Computed values

| Formula | Symmetry | Functional | Refractive index at long wavelengths | Electronic permittivity | Refractive index at 589 nm | Birefringence at long wavelengths | Birefringence at 589 nm | Onset of direct absorption at 1 per μm [eV] |
|---|---|---|---|---|---|---|---|---|
| Cs2Y2UTe6 | C2/m | r2SCAN+rVV10 shifted to the HSE06 gap | 2.40 | 5.75 | 2.67 | 0.205 | 0.402 | 2.33 |